Calculated properties

According to HSE06, interstitial H near the orthorhombic HfO2(100)/amorphous SiO2 interface (0.9 Å from interface 1 in a-SiO2, bonded to 1 O for q = +1 and to 1 Si for q = -1) (remark: one site in one model; shallow levels aren't counted) has a stable charge with the Fermi level at the VBM of orthorhombic HfO2 of 1 e and a stable charge with the Fermi level at the CBM of orthorhombic HfO2 of -1 e.